Calculated properties

| crystal | space group | system | functional | remark | result |
|---|---|---|---|---|---|
| Ni3Si | Pm-3m | dissolved Y, rich limits set by the pure elements or spontaneous vacancies, ignoring other compounds | RPBE on r2SCAN geometries | the same calculation in r2SCAN missed its lab check | equilibrium activation energy of diffusion by Ni vacancies, from its most stable site (Ni-rich) 3.73 eV; equilibrium activation energy of diffusion by Ni vacancies, from its most stable site (Si-rich) 1.37 eV |
| Al3Ni2 | P-3m1, No. 164 | sodium impurity atoms dissolved, rich limits set by the pure elements or spontaneous vacancies, ignoring other compounds | optB86b-vdW on r2SCAN geometries | the same calculation in r2SCAN missed its lab check; this route is in doubt | equilibrium activation energy of diffusion by Ni vacancies, from its most stable site (Ni-rich) 5.41 eV; equilibrium activation energy of diffusion by Al vacancies, from its most stable site (Ni-rich) 2.52 eV; equilibrium activation energy of diffusion by Ni vacancies, from its most stable site (Al-rich) 1.74 eV; equilibrium activation energy of diffusion by Al vacancies, from its most stable site (Al-rich) 4.00 eV |